Computed values

compound; system; method; quadrupole coupling constant e²qQ/h of ⁴³Ca [MHz]; ∫(ρ↑ − ρ↓) dV over the atom's Voronoi cell [electrons]
corundum (aluminium oxide); (H_i + Ca_Al) complex, charge +1, spin 1/2, about C1 symmetry, nucleus: Ca with 7 O at 2.08 to 2.89 Å and 1 H at 2.15 Å, part of the defect, 3.99 Å from the atom with the most spin; r2SCAN on HSE06 geometries; -5.57; 0.017